Computed values

* tetragonal W$_{4}$Rh [I4/m, No. 87]: r2SCAN+SOC density of states within about 0.2 eV of the Fermi energy 0.989 states/eV per atom
* orthorhombic LaPt$_{4}$Zn [Cmmm, No. 65]: HSE density of states within about 0.2 eV of the Fermi energy 0.350 states/eV per atom, G$_{Hill}$ 59.79 GPa, E$_{VRH}$ 159.9 GPa, VRH Poisson's ratio 0.337, polycrystalline longitudinal elastic wave velocity v$_{l}$ 4.042 km/s, transverse elastic wave velocity in the polycrystal 2.003 km/s
* rhombohedral MoPd$_{4}$ [R-3m, No. 166], +1.5% equibiaxial strain in (0001), other strain components zero: GGA-PBEsol density of states within about 0.2 eV of the Fermi energy 1.314 states/eV per atom, E$_{strain}$ 10.51 meV per atom, direction-averaged in-plane stress σ$_{ip}$ (positive for tension) 7.192 GPa
* cubic Lu$_{3}$SnC [Pm-3m, No. 221], in the Sc$_{3}$SnC lattice: DFT-LDA density of states within about 0.2 eV of the Fermi energy 0.343 states/eV per atom
* orthorhombic Y$_{2}$CoRu$_{3}$P$_{4}$ [C222, No. 21], (001) biaxial strain, ε = +1%: vdW-DF3-opt2 density of states within about 0.2 eV of the Fermi energy 0.542 states/eV per atom
* trigonal cadmium nitride (Cd$_{3}$N$_{2}$) [P-3m1, No. 164]: optB88-vdW density of states within about 0.2 eV of the Fermi energy 0.107 states/eV per atom
* orthorhombic WRhPt [Imm2, No. 44]: MS-PBEl density of states within about 0.2 eV of the Fermi energy 0.564 states/eV per atom, average Fermi velocity 5.859 10⁵ m/s
* tetragonal Y$_{3}$Ru$_{2}$Cd [P4/mmm, No. 123], in the Y$_{3}$Ru$_{2}$In lattice: r²SCAN density of states within about 0.2 eV of the Fermi energy 0.633 states/eV per atom, polarization-averaged intraband plasma energy 4.916 eV, intraband plasma frequency ω$_{p}$ (E ∥ ab) 4.984 eV, ħω_p,c 4.778 eV, product of resistivity and electron mean free path, averaged over directions 12.24 10⁻¹⁶ Ω m², resistivity–mean free path product in the basal plane 11.67 10⁻¹⁶ Ω m²
* CaCo2Si2 [I4/mmm]: HSE density of states within about 0.2 eV of the Fermi energy 0.219 states/eV per atom
* CdRhNiIn [F-43m]: HSE density of states within about 0.2 eV of the Fermi energy 0.460 states/eV per atom, average Fermi velocity 5.761 10⁵ m/s, elastic stiffness c11 124.8 GPa, elastic stiffness c12 154.2 GPa, elastic stiffness c44 78.95 GPa
* CuAuTe2 [P3m1]: HSEsol+SOC density of states within about 0.2 eV of the Fermi energy 0.516 states/eV per atom, average Fermi velocity 6.518 10⁵ m/s
* AgAuIn2 [P4/mmm], at 10 GPa: r²SCAN density of states within about 0.2 eV of the Fermi energy 0.257 states/eV per atom
* tetragonal NbSiSb [P4/nmm, No. 129]: r²SCAN density of states within about 0.2 eV of the Fermi energy 0.160 states/eV per atom, polarization-averaged intraband plasma energy 2.385 eV, intraband plasma frequency ω$_{p}$ (E ∥ ab) 2.409 eV, ħω_p,c 2.334 eV, product of resistivity and electron mean free path, averaged over directions 46.45 10⁻¹⁶ Ω m², resistivity–mean free path product in the basal plane 43.50 10⁻¹⁶ Ω m²
* cubic MgYPdAg [F-43m, No. 216]: TM density of states within about 0.2 eV of the Fermi energy 0.658 states/eV per atom, average Fermi velocity 5.930 10⁵ m/s
* hexagonal yttrium dialuminide (YAl$_{2}$) [P6/mmm, No. 191]: GGA-PBEsol (remark: doubtful) density of states within about 0.2 eV of the Fermi energy 0.374 states/eV per atom
* HfInTe2 [R-3m]: r2SCAN+SOC density of states within about 0.2 eV of the Fermi energy 0.517 states/eV per atom, average Fermi velocity 5.358 10⁵ m/s
* orthorhombic ZrAl$_{2}$Si [Cmcm, No. 63]: SCAN density of states within about 0.2 eV of the Fermi energy 0.269 states/eV per atom
* tetragonal ZrNi$_{2}$Si$_{2}$ [I4/mmm, No. 139], +1.5% uniaxial strain parallel to [001]: MS1 density of states within about 0.2 eV of the Fermi energy 0.576 states/eV per atom, E$_{strain}$ 1.769 meV per atom, axial stress under uniaxial loading (tensile positive) 2.409 GPa
* Ti3Co2Ir3 [P-62m]: DFT-LDA (remark: doubtful) density of states within about 0.2 eV of the Fermi energy 0.939 states/eV per atom
* cubic Nb$_{3}$W [Pm-3n, No. 223], applied [001]–[110] shear of +1.12%: SCAN density of states within about 0.2 eV of the Fermi energy 1.185 states/eV per atom
* NbCdBr4 [C2/m]: LAK density of states within about 0.2 eV of the Fermi energy 0.616 states/eV per atom
* trigonal Zn$_{2}$Al$_{7}$ [P-31m, No. 162]: optB88-vdW (remark: doubtful) density of states within about 0.2 eV of the Fermi energy 0.347 states/eV per atom
* IrPt2Pd [P4/mmm]: r2SCAN+rVV10 density of states within about 0.2 eV of the Fermi energy 1.592 states/eV per atom, average Fermi velocity 3.108 10⁵ m/s
* Ba2Cd2P2O [I4/mmm], on the lattice of Ba2Sr2P2O: GAM density of states within about 0.2 eV of the Fermi energy 0.242 states/eV per atom